Calculations on As2 Cu2 Sr1 in #129 with r²SCAN, for the best-conducting or the mean polarisation yield an energy of the lowest plasmon for the best-conducting or the mean polarisation of 14.71 eV.

With r²SCAN+D4, we obtain for As1 Br1 O1 in #5 a net moment of 0.00 μB/atom.

With r²SCAN+rVV10, we obtain for sodium hexafluoroaluminate (Na3AlF6) in #146 a net moment of 0.00 μB/atom.

Calculations on Au2 Ba1 O28 S8 in #5 with r²SCAN+rVV10 yield a density of 3.54 g/cm³, an energy above competing phases of 22 meV/atom and a cohesive energy of 4.21 eV/atom.

With r²SCAN+rVV10, we obtain for wurtzite magnesium telluride a density-of-states mass of the electrons of 0.19 mₑ, an electron mass in the lightest direction of 0.19 mₑ, an electron mass in the heaviest direction of 0.21 mₑ, an electrons' distance to the next band at their edge of 0.43 eV, a density-of-states mass of the holes of 2.82 mₑ and a hole mass in the lightest direction of 1.24 mₑ.

Calculations on As2 Be1 Na1 in #129 with r²SCAN+rVV10 yield a volume of 18.8 Å³/atom.

With HSE06, we obtain for Cu2CdSiS4 in Pmn21 a calculated band gap of 2.33 eV. Measurements on it find a band gap of 2.45 eV (orthorhombic).

With r²SCAN+rVV10, we obtain for Cs2 Hg1 S1 in #156 an energy of formation of -0.81 eV/atom.

Calculations on ordered GeI0.5Cl3.5 in #160 with the Bethe-Salpeter equation (on r²SCAN's bands) yield a binding energy of the lowest singlet exciton by the Bethe-Salpeter equation of 2.408 eV, a height of the first bright exciton above the lowest singlet of 1334 meV, a total oscillator strength of the first bright exciton of 0.47 per nm³, a best-polarised oscillator strength of the first bright exciton of 1.4 per nm³ and a height of the lowest singlet exciton above the lowest triplet of 485.6 meV.

Calculations on K2BeTiO4 in P21 with r²SCAN, static, by perturbation theory yield a powder-averaged static d of 3.52 pm/V and a largest static d for like polarisations of 4.81 pm/V.

Calculations on H1 In1 Li1 O3 P1 in #5 with r²SCAN+rVV10 yield a volume of 13.9 Å³/atom.

With r²SCAN+rVV10, we obtain for Cl5 H4 K1 in #121 a volume of 23.1 Å³/atom.

Calculations on Br2 Cs1 F1 in #123 with HSE06 yield a calculated band gap of 3.07 eV.

Calculations on SrSiH6 in R-3m with G0W0 from r²SCAN (with r²SCAN's spin-orbit coupling added) yield a calculated least direct gap by G0W0 with spin-orbit coupling of 5.17 eV and a calculated excess of the least direct gap over the band gap by G0W0 with spin-orbit coupling of 0.98 eV.

Calculations on Bi2 Cs1 Pd2 in #12 with r²SCAN+rVV10 yield a volume of 30.6 Å³/atom.

Calculations on vanadium antimonate (VSbO4) in #9 with G0W0 from r²SCAN (with r²SCAN's spin-orbit coupling added) yield a calculated least direct gap by G0W0 with spin-orbit coupling of 3.07 eV and a calculated excess of the least direct gap over the band gap by G0W0 with spin-orbit coupling of 0.30 eV.